Simulation summary

When the recoil ejection of N from the surface of adsorbate-free AlN(10$\bar{1}$0) (N sitting 0.84 Å below the top atom, 4-fold coordinated to substrate Al, one run after a 12.51 eV kick straight out along the normal, lateral cell area 0.93 nm², 0 K) is calculated with r2SCAN molecular dynamics, the force pulling the N back (at 43.17 fs) is 1.03 eV/Å, the force pulling the N back (at 56.76 fs) is 0.75 eV/Å and the force pulling the N back (at 72.92 fs) is 0.44 eV/Å.
When the aqueous cleavage of the In-O bond of In(OH)2(H2O)-OGa(OH)2(H2O) (a cluster model of an oxide of In, Ga, Zn or Sn, such as IGZO or ITO) by HF with H3O⁺ (reactants plus 3 explicit H2O, preformed etchant complex conc. 1 M, incoming group attaches to the metal first) is calculated with r2SCAN-D4/SMD//B3LYP-D4 (remark: this method missed its lab check; the metal has fewer neighbors than in many solids, so may react far more easily than its film; the metal may hold too few waters; ωB97M-V's barriers on metals are below measured ones; forms with a further bridge, which can be much lower, were left out), the Gibbs energy barrier at 25 °C (largest rise from the reactants or any minimum reached first) is 50.1 kJ/mol and the log10 of the Eyring rate per bond in s⁻¹ (25 °C, 1 mol/L of preassociated etchant) is 4.0.
When the reaction [C4H9S]* + Ru(EtCp)2 → EtCp* + [C4H9S]Ru(EtCp) (Ru(EtCp)2 = bis(ethylcyclopentadienyl)ruthenium) at a full inhibitor layer of butanethiol (bound by BuSH → C4H9S* + ½ H2; 5.9 per nm²) on bare (110) face of molybdenum (in-plane cell area 1.54 nm², pressure of the gas 10 Pa) is calculated with transition-state theory on rev-vdW-DF2//r2SCAN+rVV10 (remark: not checked against measurements; a structure isn't fully relaxed; an inhibitor lifts off the surface, over an unknown barrier; from a constrained structure, not a true saddle; with estimated vibrations), the log10 of the rate constant of the reaction from the adsorbed state in s⁻¹ (250 °C) is -73.1.
We ran LAK on r2SCAN geometries on an O atom (bonded to 3 In and 1 Ga; 3.89 Å from the defect) at interstitial H (charge +1; as a hydroxyl; nearest metals In at 2.6 Å, Ga at 2.6 Å, In at 2.6 Å, Ga at 2.6 Å and In at 2.9 Å) in amorphous phase of In-Ga-Zn-O with 2:1:1 cation stoichiometry (remark: such values missed their lab check; a learned potential made the glass; includes a lasting rearrangement of the glass; the sign means little, as η is near 1) and found that its quadrupole coupling C_Q of ¹⁷O is 1.18 MHz.
When a C atom (bonded to O and Co, and to O of the surface) of intact adsorbed CoCp(CO)2 on Ir(111), with a quarter layer of O in fcc hollows (2×2) (coverage 0.98 per nm²) is calculated with PBEsol ΔSCF on r2SCAN+rVV10 geometries (remark: not checked against measurements; partly dissociated, with a bond stretched by over 18%; at best metastable, as a reacted form is lower; a bond of the surface opens), the core-level C 1s binding-energy shift (relative to C bonded to O and Co in gaseous CoCp(CO)2, after adding the adsorbate-free surface's work function) is -0.80 eV.
When Sb on Si's site next to interstitial N in diamond cubic Si in Fd-3m (charge +1, spin 1/2, about Cs symmetry, nucleus: Si with 4 Si at 2.36 to 2.37 Å, 9.54 Å from the atom with the most spin) is calculated with hybrid DFT (HSE06) (remark: sensitive to the k-mesh; the isotropic part lacks core polarization), the principal ²⁹Si hyperfine value (smallest in size) is -8.46 MHz, the principal ²⁹Si hyperfine value (middle in size) is -8.92 MHz and the principal ²⁹Si hyperfine value (largest in size) is -12.2 MHz.
We ran LAK on r2SCAN geometries on an O atom (bonded to 1 In, 2 Ga and 1 Zn; to 1 In and 2 Ga without the defect; 2.87 Å from the defect) at interstitial H (charge +1; as a hydroxyl; nearest metals Ga at 2.3 Å, Ga at 2.5 Å, Zn at 2.7 Å, Ga at 3.3 Å and In at 3.3 Å) in amorphous In-Ga-Zn oxide (In:Ga:Zn = 2:1:2) (remark: such values missed their lab check; a learned potential made the glass; includes a lasting rearrangement of the glass) and found that its quadrupole coupling C_Q of ¹⁷O is 2.69 MHz.
We ran ωB97M-V/C-PCM//B3LYP-D4 on the aqueous cleavage of the Si-N bond of Si(OH)3-N(SiH3)2 (a cluster model of silicon nitride) by water (helped by NH4⁺) (associative pathway, 3 additional explicit waters, etchant concentration 1 mol/L) (remark: this method missed its lab check; ωB97M-V's Si-N barriers are far below those from measured etch rates) and found that its Gibbs energy barrier at 25 °C (largest rise from the reactants or any minimum reached first) is 103.3 kJ/mol and its log10 of the Eyring rate per bond in s⁻¹ (25 °C, 1 mol/L of etchant) is -5.3.
We ran a collision-limit estimate on ωB97M(2)//PBE0-D3(BJ) on the gas-phase reaction PMe2(tBu) → PMe2 + tBu (remark: not checked against measurements) and found that its log10 of an upper bound on the high-pressure rate constant in s⁻¹ (200 °C) is -11.1, its log10 of an upper bound on the high-pressure rate constant in s⁻¹ (300 °C) is -5.6 and its log10 of an upper bound on the high-pressure rate constant in s⁻¹ (400 °C) is -1.8.
We ran r2SCAN + one-dimensional multiphonon theory with HSE06 coupling on $\mathrm{C_{i}}$ in 4H-SiC (spin magnetic moments of 2 and 1 μB in charge states 0 and -1, respectively, metastable in charge state 0) (remark: such values missed their lab check badly, and real capture can be far faster) and found that its direct multiphonon capture cross-section at 300 K (electron capture at charge 0) is 4.5e-15 cm².
We ran DFT (r2SCAN) on $\mathrm{Pt_{Zr}}$ in monoclinic ZrO$_2$ in P2$_1$/c (net charge 0 e) (remark: such values missed their lab check) and found that its initial-state O 1s binding-energy shift from the perfect crystal (one atom 2.0 Å from the defect's centre, the 3rd highest in value of 3 sorts there) is 0.41 eV, its initial-state O 1s binding-energy shift from the perfect crystal (mean over 2 atoms 2.0 Å from the defect's centre, the 2nd highest in value of 3 sorts there) is 0.67 eV, its initial-state O 1s binding-energy shift from the perfect crystal (one atom 2.0 Å from the defect's centre, the highest in value of 3 sorts there) is 0.90 eV, its initial-state O 1s binding-energy shift from the perfect crystal (one atom 2.1 Å from the defect's centre, the lower in value of 2 sorts there) is 0.23 eV, its initial-state O 1s binding-energy shift from the perfect crystal (one atom 2.1 Å from the defect's centre, the higher in value of 2 sorts there) is 0.38 eV and its initial-state O 1s binding-energy shift from the perfect crystal (one atom 2.9 Å from the defect's centre) is -0.65 eV.
When the gas-phase ion-pair formation e⁻ + Zn(NHMe)2 → Zn(NHMe)⁻ + NHMe⁺ (rearranged) + e⁻ is calculated with ωB97M-V//ωB97X-D3(BJ) (remark: not checked against measurements), the thermochemical threshold energy at 0 K is 7.94 eV.
When Co replacing Cu at the Σ5 (310) symmetric tilt boundary about [001] in the θ phase CuAl$_2$ (0.91 nm² per solute atom) is calculated with RPBE (remark: not checked against measurements), the segregation energy from a substitutional site in bulk CuAl2 (negative if bound) (most stable site) is -0.10 eV.
When gaseous NHSiMe3⁺ (rearranged, cation of: trimethylsilylaminyl radical) is calculated with ωB97M-V//ωB97X-D3(BJ), the ground-state spin multiplicity is 1.
We ran RPBE//rev-vdW-DF2 on hydrogen-assisted abstraction Ni(CH$_2$CHCH$_2$)$_2$* + H* → Ni(CH$_2$CHCH$_2$)* + CH$_3$CHCH$_2$* on Ni-terminated δ-Ni$_2$Si(100) (axes b < a < c) (remark: this method puts whole depositions too far uphill) and found that its reaction energy (each species adsorbed separately) is -1.01 eV.
When 1,3-dimethylimidazol-2-ylidene adsorbed on α-cristobalite SiO2(101) with 2.4 OSiMe3 and 2.4 OH per nm² (molecular adsorption, coverage 0.61 nm⁻²) is calculated with rev-vdW-DF2//r2SCAN+rVV10 (remark: not checked against measurements; distant slab atoms move, so it may depend on the cell's size; one of several forms of this termination), the adsorption energy (negative if bound) is -1.06 eV.
We ran r2SCAN+rVV10 on Ti-doped orthorhombic Pbcn Hf$_{0.5}$Zr$_{0.5}$O$_2$ with 6.25% of cation sites doped (epitaxial constraint: polar phase (001), biaxial strain -1%, orientation of lowest energy for this phase, 1 SQS, Hf$_{15}$Zr$_{15}$Ti$_2$O$_{64}$) and found that its effective coordination number of Ti is 5.6, its mean bond length of Ti is 1.970 Å, its effective coordination number of Hf is 5.8, its mean bond length of Hf is 2.082 Å, its effective coordination number of Zr is 5.8 and its mean bond length of Zr is 2.099 Å.
When an O atom (bonded to 1 Al at 1.81 Å and 3 W at 2.03 to 2.15 Å; 3.0 Å from the defect's centre; 1.1 Å outside the electrode's outer plane) at Cl on O's site (1.8 Å into the amorphous Al2O3 from the electrode's outer plane) in a stack of W(110)/a-Al$_2$O$_3$/W(110) stack with 6.2 extra O atoms per nm² is calculated with r2SCAN ΔSCF (remark: atoms' shifts narrowly missed their lab check; one small model of the interface; the stack has a lower, rebuilt form; includes a wider rearrangement of the stack; atoms move off their sites; the shift's zero is unsure by a few tenths of an eV), the core-level O 1s binding-energy shift (relative to the mean line 3 to 5.5 Å from the metal in the amorphous Al2O3 without the defect) is -0.53 eV.
We ran CCSD(T)//ωB97X-D3(BJ) on gas-phase ligand exchange between SiCl(CH$_3$)$_3$ and Zn(C$_2$H$_5$)$_2$ to form Si(CH$_2$CH$_3$)(CH$_3$)$_3$ and Zn(C$_2$H$_5$)Cl (remark: not checked against measurements) and found that its reaction enthalpy at 298 K is -52.6 kJ/mol.
When a lone Cu ad-atom on Rh(110) is calculated with transition-state theory on r2SCAN+rVV10 with PBEsol's prefactor (remark: this method missed its lab check on barriers; the slab's magnetism may be an artefact), the rate per path of hopping in the second easiest direction (25 °C) is 1.7e-09 s⁻¹, the rate per path of hopping in the second easiest direction (100 °C) is 3.3e-05 s⁻¹, the rate per path of hopping in the second easiest direction (250 °C) is 2.5 s⁻¹ and the rate per path of hopping in the second easiest direction (400 °C) is 1300 s⁻¹.
When an O atom (bonded to 1 In and 2 Ga; 2.51 Å from the defect) at an O vacancy (charge +2; the missing O was bonded to 3 In; nearest metals In at 1.9 Å, In at 2.3 Å, In at 2.4 Å, In at 3.1 Å and Ga at 3.2 Å) in amorphous In-Ga-O with In:Ga = 1:1 is calculated with LAK on r2SCAN geometries (remark: such values missed their lab check; a learned potential made the glass), the quadrupole coupling C_Q of ¹⁷O is 3.63 MHz.
When an O atom (bonded to 1 Ga and 2 Zn at 1.81 to 1.95 Å) in InGaZnO$_4$ in a low-density amorphous state at 5.53 g/cm³ (pristine structure from quench run 6) is calculated with DFT (r2SCAN) (remark: such values missed their lab check; a learned potential made the glass), the quadrupole coupling C_Q of ¹⁷O is 4.28 MHz and the field-gradient asymmetry η is 0.49.
When Pd(100) is calculated with r2SCAN+rVV10 (remark: the slab's magnetism may be an artefact), the work function is 5.14 eV.
When an O atom (bonded to C and Ni; one of 2 alike) of gaseous bis(1-dimethylamino-2-methyl-2-propoxo)nickel (Ni(dmamp)2) (molecule in isolation) is calculated with r2SCAN+rVV10, the bond length O-C is 1.40 Å and the bond length O-Ni is 1.83 Å.
We ran collision-limit rate theory on ωB97M-V//ωB97X-D3(BJ) on the gas-phase formation of Cu(OOH) and HCl from CuCl and H$_2$O$_2$ by protonolysis (remark: this method missed its lab check on rates; no saddle was found, and the real rate may be far lower) and found that its log10 of an upper bound on the rate constant in cm³ molecule⁻¹ s⁻¹ (100 °C, high-pressure limit) is -25.3, its log10 of an upper bound on the rate constant in cm³ molecule⁻¹ s⁻¹ (200 °C, high-pressure limit) is -21.8, its log10 of an upper bound on the rate constant in cm³ molecule⁻¹ s⁻¹ (300 °C, high-pressure limit) is -19.5 and its log10 of an upper bound on the rate constant in cm³ molecule⁻¹ s⁻¹ (400 °C, high-pressure limit) is -17.9.
We ran r2SCAN+rVV10 on a free-standing (001) slab of polar orthorhombic (Pca21) HfO$_2$ with 6 cation layers (polar c axis, OH⁻ groups added to the positive face and H⁺ ions to the negative face, 1 of each per 26 Å² surface cell) (remark: not checked against measurements) and found that its mean bond length of O bound to 2 cations (at the polarization's negative face) is 2.00 Å, its mean Bader charge of O bound to 2 cations (at the polarization's negative face) is -1.25 e, its mean bond length of O bound to 3 cations (at the polarization's negative face) is 2.16 Å, its mean Bader charge of O bound to 3 cations (at the polarization's negative face) is -1.35 e, its mean bond length of OH bound to 2 cations (at the polarization's negative face) is 2.16 Å and its mean Bader charge of OH bound to 2 cations (at the polarization's negative face) is -0.68 e.
We ran hybrid DFT (HSE06) on interstitial Cu in zinc-blende ZnSe in F-43m and found that its distance from the Cu atom to its nearest neighbour, Se (charge +1) is 2.48 Å.
When the aqueous equilibrium [Si(C2H3O2)(OH)4]⁻ ⇌ [SiO2(C2H3O2)(OH)]²⁻ + H2O + H⁺ (ligand, in any protonation state: acetate) is calculated with ωB97M-V/SMD//B3LYP-D4 with 12 explicit outer waters plus a DLPNO-CCSD(T) correction found without them (remark: the same calculation in ωB97M-V/SMD missed its lab check; the method's mean absolute error on like measurements is 1.9 log units), the pKa at 25 °C is 11.7.
We ran scalar-relativistic PBE0 on the Ni + Sb system (two neutral atoms in free space) (lowest-energy state found, classical scattering from the repulsive branch, as a function of c.m. collision energy) (remark: not checked against measurements) and found that its momentum-transfer cross section (at 100 eV) is 4.32 Å², its momentum-transfer cross section (at 300 eV) is 2.79 Å², its momentum-transfer cross section (at 1000 eV) is 1.51 Å² and its momentum-transfer cross section (at 3000 eV) is 0.805 Å².
When a single W adatom at a B step (with a triangular microfacet) of Pt(111) is calculated with transition-state theory on r2SCAN+rVV10 with PBEsol's prefactor (remark: this method missed its lab check on barriers; the adatom is metastable, as it's lower once it enters or rearranges the surface; the slab's magnetism may be an artefact), the rate per path of hopping on the terrace (25 °C) is 7.1e+06 s⁻¹, the rate per path of hopping on the terrace (100 °C) is 1e+08 s⁻¹, the rate per path of hopping on the terrace (250 °C) is 2.1e+09 s⁻¹ and the rate per path of hopping on the terrace (400 °C) is 1.2e+10 s⁻¹.
When $\mathrm{N_{i}}$ in LiNbO3-type LiTaO$_3$ is calculated with hybrid DFT (HSE06) (remark: a lower state may be missing; the host's gap is unsure; this method missed its lab check), the transition level above valence band (+3/+2) is 2.29 eV, the transition level below conduction band (+3/+2) is 3.20 eV, the transition level above valence band (+2/0) is 2.60 eV, the transition level below conduction band (+2/0) is 2.88 eV, the transition level above valence band (0/-1) is 3.43 eV and the transition level below conduction band (0/-1) is 2.06 eV.
We ran rev-vdW-DF2 on Ti(NH2)Cl4 adsorbed on N/Ti-terminated TiN(100) and found that its N-H bond length within the adsorbate is 1.02 Å.